glassy Ga2O3, O atom (neighbours Ga at 1.86 Å (which has 4 O), Ga at 1.88 Å (5 O), Ga at 1.95 Å (5 O)), defect-free, quenched sample 6, 1 eV broadening, energy scale calibrated to ZnO's measured peak by r2SCAN with half a core hole (remark: such values missed their lab check; a learned potential made the glass) -> O K-edge onset energy (σ = 0.25 Mb) 533.11 eV, centroid energy of the O K-edge absorption spectrum between 528 and 548 eV 539.30 eV, energy of the 1st of 2 peaks in the oxygen K-edge X-ray absorption spectrum 538.1 eV, position of the 2nd of 2 oxygen K-edge absorption peaks 542.1 eV